{"formula": "Pu(BH4)3", "sg": "Fm-3c", "xc": "r2SCAN", "effective mass of electrons [m₀]": 25.00}
{"formula": "Na3LiNiTeO6", "sg": "C2", "xc": "r2SCAN+U", "hole effective mass along b [m₀]": 13, "m_h* (3° from c*) [m₀]": 20, "hole effective mass at 3 degrees from the crystallographic a direction [m₀]": 40}
{"formula": "C7H5AgN4", "sg": "P2_1/c", "xc": "HSE06", "calculated minimum direct band gap [eV]": 4.38, "calculated energy gap including spin-orbit interaction [eV]": 4.18}
{"formula": "Hf3RuZn2", "sg": "P4/mmm", "xc": "r2SCAN", "V_zz at the Ru nucleus [×10²¹ V/m²]": -2.78, "(V_xx − V_yy)/V_zz at the Ru site": 0.00, "Ru quadrupolar coupling constant C_Q (absolute value) [MHz]": 30.9, "highest nuclear quadrupole resonance frequency of ruthenium [MHz]": 9.27, "V_zz at the Zn nucleus [×10²¹ V/m²]": 1.34, "(V_xx − V_yy)/V_zz at the Zn site": 0.00}